Task: estimate the DFT (r2SCAN) result for hexagonal Y2ScN2Cl in P63/mmc.
Answer: net spin moment 0.00 μB per atom

Task: estimate the r2SCAN+rVV10 result for rhombohedral Mo3S3Br(10-11) surface in R-3.
Answer: vacuum work function 5.22 eV

Task: estimate the r2SCAN+rVV10 result for triclinic CoTa9O24 in P1.
Answer: rigidity modulus 93 GPa and Young modulus 236 GPa

Task: estimate the DFT (PBEsol) result for MgTi4N5 in I4/m.
Answer: compression modulus 273 GPa

Task: estimate the r2SCAN+rVV10 result for rhombohedral Ca3Sc2S5 in R-3m.
Answer: min. plasma freq. over all directions 1.48 eV, largest principal value of the plasma frequency tensor 4.11 eV, intraband plasma frequency for a-axis polarisation 4.11 eV, b-axis plasma energy ħω_p 4.11 eV, intraband plasma frequency for c-axis polarisation 1.48 eV and √⟨v_F²⟩ 5.36 10⁵ m/s

Task: estimate the r2SCAN, from the Fermi surface result for orthorhombic LiAg2Sb in Pmmn.
Answer: ⟨ωp⟩ 1.83 eV

Q: What does DFT (PBEsol) give for RuZn5 in Immm?
A: The compression modulus is 142 GPa.

Task: estimate the DFT (r2SCAN) result for NaI in P63/mmc.
Answer: rigidity modulus 3 GPa and Young modulus 8 GPa
In the lab, NaI (Fm-3m) shows a Young's modulus of 22 GPa. In the lab, NaI (NaCl structure, Fm-3m) shows a shear modulus of 8.59 GPa (polycrystal, 298 K, Voigt-Reuss-Hill average of single-crystal constants, from single-crystal elastic constants).

Task: estimate the DFT (r2SCAN) result for rhombohedral VMo8Fe in R3m.
Answer: largest site-resolved magnetic moment 2.87 μB, spontaneous magnetization 0.17 T, magnitude of the spin polarisation of the Fermi-level density of states 8 % and energy change from FM to the most stable non-FM ordering 27.3 meV per magnetic atom

Q: What does DFT (r2SCAN) give for tetragonal La2YGa3Al2O12(110) surface in I41/acd?
A: The surface energy per unit area is 1.39 J/m^2.

Q: What does DFT (r2SCAN) give for tetragonal MnGeN2 in I-42d (temperature: 300) (remark: without scattering by spins)?
A: The lattice thermal conductivity along the most conductive direction at 300 K (BTE, r2SCAN) is 64.84 W/m-K, the average LTC at 300 K excluding isotope scattering, from r2SCAN Boltzmann transport calculations is 56.64 W/m-K, the lattice thermal conductivity along the a axis at 300 K from the Boltzmann transport equation with r2SCAN is 49.17 W/m-K, the κ_lat,b (300 K, BTE, r2SCAN) is 49.17 W/m-K and the κL along c at 300 K (r2SCAN-BTE) is 64.84 W/m-K.

Task: estimate the phonons at Γ and the response to a field (r2SCAN) result for Ru2TiSi in Fm-3m.
Answer: ε_static as supplied to AMSET 53.9 and effective POP energy 47 meV

Q: What does DFT (r2SCAN) give for rhombohedral Os7RhSi8 in R3?
A: The theoretical density is 12.82 g/cm3, the decomposition energy ΔEd (compound minus competing phases) is 40 meV/atom, the atomisation energy per atom is 6.62 eV per atom and the N(EF) is 0.40 per eV per atom.

Q: What does DFT (r2SCAN) give for monoclinic BaS7 in C2?
A: The rigidity modulus is 6.5 GPa and the Young modulus is 17 GPa.

Task: estimate the derived from AMSET without the carriers' screening of phonons (r2SCAN's bands fitted to HSE06's, with spin-orbit coupling), and from the phonons' Boltzmann equation (r2SCAN+rVV10) result for trigonal Te3S in P3121 (temperature: 300).
Answer: maximum figure of merit zT under electron doping at 300 K based on the computed lattice thermal conductivity 0.35

Task: estimate the DFT (r2SCAN) result for trigonal TaMoCN(10-13) surface in P3m1.
Answer: surface energy per unit area 3.09 J/m^2

Q: What does r2SCAN+rVV10 give for monoclinic CrVO2(OH)2 in Pm?
A: The theoretical density is 4.00 g/cm3, the decomposition energy ΔEd (compound minus competing phases) is 40 meV/atom and the atomisation energy per atom is 5.10 eV per atom.

Q: What does rev-vdW-DF2 give for rhombohedral Zr2B2Bi in R-3m?
A: The net spin moment is 0.00 μB per atom.

Task: estimate the DFT (r2SCAN) result for monoclinic Al3SiP2ON7 in Pm.
Answer: electronic contribution to the dielectric constant from r2SCAN 3.83

Task: estimate the DFT (r2SCAN) result for tetragonal Cd2TeS(001) surface in P-4m2.
Answer: surface energy per unit area 0.37 J/m^2

Q: What does DFT (PBEsol) give for tetragonal V2Mo3H(103) surface in I-4m2?
A: The surface energy per unit area is 3.04 J/m^2.

Task: estimate the PBEsol against the same mixture relaxed again result for V2SnC MAX phase (compare: mixture).
Answer: PBEsol decomposition energy ΔE_decomp (compound minus competing-phase mixture) -14 meV/atom

Task: estimate the DFT (r2SCAN) result for triclinic CuNi8F24 in P1.
Answer: largest site-resolved magnetic moment 1.50 μB, spontaneous magnetization 0.29 T and energy change from FM to the most stable non-FM ordering -3 meV per magnetic atom

Q: What does r2SCAN+rVV10 give for orthorhombic BeAl2Se4 in Pmn21?
A: The compression modulus is 49 GPa.